formula  system  method  remark  result
O-deficient site (V_O) with 2 F added, close to the a-HfO2/a-InGa3Zn2O8 interface  depth in a-HfO2 = 5.8 Å, relative to interface 1  r²SCAN  one site in one model; a lower structure may be missing; not checked against measurements  binding energy relative to 2 separated F interstitials 4.0 Å deep in amorphous HfO2 (positive for binding), with the Fermi level at the a-InGa3Zn2O8 VBM 1.50 eV
gaseous MnCp(CO)2(OH2)  name: aquadicarbonyl(cyclopentadienyl)manganese  ωB97M-V//ωB97X-D3(BJ)  -  proportion of Mn 3d character in the extra electron's orbital at the fragmented anion geometry 42 %; proportion of C 2p character in the extra electron's orbital at the fragmented anion geometry 33 %; proportion of O 2p character in the extra electron's orbital at the fragmented anion geometry 20 %; root-mean-square (RMS) radius of the attached electron's orbital in the fragmented anion 1.8 Å